[r2SCANh] SrO2 [I4/mmm], uniaxial strain ε = -1% along [100]: theoretical band gap = 4.31 eV
[HSE06] AgZnNbO4 [I-4], -0.75% biaxial strain in the (001) plane: theoretical band gap = 3.73 eV
[r²SCAN] MoRh2Pt [Pmm2], uniaxial strain ε = +1.5% along [010]: theoretical band gap = 0.00 eV
[PBEsol] Pb2SnS3 [Pmmn], +1% biaxial strain in the (001) plane: theoretical band gap = 0.00 eV
[HSE06] Zr4N2O5 [I4cm]: theoretical band gap = 3.62 eV
[HSE06] TcPt3O6 [Cmmm]: theoretical band gap = 0.00 eV
[r2SCAN+SOC] NbSnPtTe6 [R3], +1% biaxial strain in the (0001) plane: theoretical band gap = 0.00 eV
[B1WC] Pb3Y2MoO9 [P-3m1]: theoretical band gap = 3.17 eV